{"formula": "α-cristobalite SiO2(101) surface with 4.9 single silanol groups per nm²", "case": "band of the Mo-N stretch of N bonded to C and Mo (mixed with the C-N stretch of N bonded to C and Mo; rock of CH3 bonded to C; one mode per cell) at the reacting site after the step O-H* + Mo(NtBu)2(NMe2)2 → O-Mo(NtBu)2(NMe2)* + HNMe2, 1.6 nm² supercell", "xc": "r2SCAN+rVV10", "remark": "the product may have lower forms", "mean length of the stretching bonds [Å]": 1.776, "Cartesian force constant between the bond's two atoms (along the bond) [eV/Å²]": 33.7, "share of the named motion in the band [%]": 47}
{"formula": "(0001) face of beta-Si3N4 carrying 6.0 NH2 sites and 6.0 NH sites per nm²", "case": "band of the antisymmetric C-H stretch of CH3 bonded to C (12 modes per cell) at the reacting site after the step N-H* + Mo(NtBu)2(NMe2)2 → N-Mo(NtBu)2(NMe2)* + HNMe2, 1.5 nm² supercell", "xc": "DFT-PBEsol", "remark": "the product may have lower forms", "mean length of the stretching bonds [Å]": 1.103}